Calculated properties

crystal & system & functional & remark & stable charge with the Fermi level at the VBM of Al0.25Ga0.75N [e] & stable charge with the Fermi level at the CBM of Al0.25Ga0.75N [e] \\
\hline
Al_Si substitutional defect near the SiO$_2$/Al$_{0.25}$Ga$_{0.75}$N interface, polar-face model & 2.4 Å into the amorphous SiO2 from interface 1, the metal face, (0001), of Al0.25Ga0.75N against SiO2, at a site bonded to 4 O & HISS & one site in one model; shallow levels aren't counted & 1 & -1 \\